Simulation summary

tetragonal VRh8(100) (I4/mmm, #139), 8.0 Å slab by r²SCAN => mean nearest-neighbour distance 2.570 Å, vertical distance between the film's topmost and bottommost nuclei 6.553 Å, minimum nearest-neighbour distance 2.522 Å
trigonal boron monoselenide (BSe) (P-3m1, #164), 2D sheet, 3L by HSE06+D3 => mean nearest-neighbour distance 1.882 Å, thickness between the outermost atoms 18.22 Å, average layer-to-layer distance 7.354 Å
triclinic In4GaAl3Sb8 (P1, #1), neutral Sb vacancy (site 5 of 8), supercell of 32 atoms by PBEsol => average displacement of first-nearest-neighbor atoms away from the defect site -0.536 Å, largest displacement of a host atom 0.832 Å
hexagonal Ba5Ga5Si (P-6m2, #187), Sb atom occupying a Si lattice site, site fraction 1/4 by PBEsol (remark: doubtful) => density of electronic states g(E) within roughly 0.4 eV on either side of the Fermi level 0.386 states/eV per atom